At the HSE level, Te at the Sb position (Te_Sb) (site 1 of 3) in In7P2As2Sb3 (P1) (1 in 6) shows a calculated energy gap between occupied and unoccupied states of 0.000 eV.
According to GGA-PBEsol, the neutral Nb vacancy (V_Nb) (site 1 of 2) in ZrNb2N3 (R32) (48-atom cell) has a near-Fermi-level density of states (DOS, window half-width ≈ 0.4 eV) of 0.357 states/eV per atom.